{"formula": "K3Zn2HF6", "sg": "I4/mmm, #139", "xc": "r2SCAN", "average QTAIM charge of K [e]": 0.89, "average QTAIM charge of Zn [e]": 1.38, "average QTAIM charge of H [e]": -0.49, "average QTAIM charge of F [e]": -0.82}